r2SCAN on r2SCAN+rVV10 geometries run on bare C54-TiSi2(001), surface Ti atom (bonded to 8 Si, and to Co of the adsorbate; level with the adsorbate-free surface's top heavy atom) beside reacted CoCp(CO)2 (split into C5H5Co (on Si and Ti), CO (on Ti) and CO (on Si and Ti)), coverage 0.64 per nm² (remark: the thin slab distorts; the surface is metastable, as it has a lower form; other products may be lower) finished: net Bader charge of the titanium atom in the ground state = 1.31 e, q_Bader(Ti) with the core hole (hole charge included) = 0.91 e